r2SCAN predicts that ScGa3Al2N6 (P-4m2) has a me* of 0.29 m₀.

rMGGAC predicts that Y2GeBr2 (R-3m, rhombohedral) has a me* of 0.38 m₀.

PBEsol predicts that BiScS3 (P21/m) (remark: doubtful) has a me* of 0.99 m₀.

mTASK predicts that Ga4SnSb2Se (I-42m, tetragonal) has a me* of 0.04 m₀.

r2SCAN gives BaMgSe2 (R3m, rhombohedral) a me* of 0.72 m₀.

PBEsol predicts that BaMgO2 (P4/nmm, tetragonal) has a me* of 0.51 m₀.

PBEsol predicts that ordered Zn0.4Cd0.6Te (I-4m2, tetragonal) has a me* of 0.07 m₀.

r2SCAN gives SnGeSeTe (R3m) a me* of 0.23 m₀.

r2SCAN gives ZrTeH2 (R3m, rhombohedral) a me* of 0.32 m₀.

LDA gives SrLaAsS (R3m, rhombohedral) a me* of 0.33 m₀.

PBEsol predicts that CsGaC2S6 (R-3) has a me* of 0.60 m₀.

LDA gives YCs2BiSeS3 (Pm, monoclinic) a me* of 0.38 m₀.

r2SCAN+SOC gives KRbLaSbSe4 (P2/m, monoclinic) (remark: doubtful) a me* of 0.31 m₀.

MN15-L gives BeNbOsGa (F-43m, cubic) a me* of 0.49 m₀.

PBEsol predicts that ordered CsLiTe0.75S0.25 (I4mm, tetragonal) (remark: doubtful) has a me* of 0.73 m₀.

r2SCAN+D3(BJ) predicts that ordered InP0.8As0.2 (Imm2, orthorhombic) has a me* of 0.06 m₀.

PBEsol gives LiNbS3 (R3c, rhombohedral) a me* of 0.39 m₀.

WC predicts that Cs6AgAuO2 (P-6m2, hexagonal) has a me* of 0.57 m₀.

PBEsol predicts that Ba3OSe2 (P-3m1, trigonal) has a me* of 0.43 m₀.

r2SCAN predicts that InBi3Sb4O12 (P1) has a me* of 0.89 m₀.

r2SCAN+D3(BJ) gives ordered KAl0.5Ga0.5S2 (C2, monoclinic) a me* of 0.37 m₀.

MGGAC gives NaLaAuAs (F-43m, cubic) a me* of 0.19 m₀.

r2SCAN+D3(BJ)-ATM gives Mg2Cd4S3Se3 (P3m1) a me* of 0.18 m₀.

PBEsol predicts that InGa2Al2N5 (R3m) has a me* of 0.18 m₀.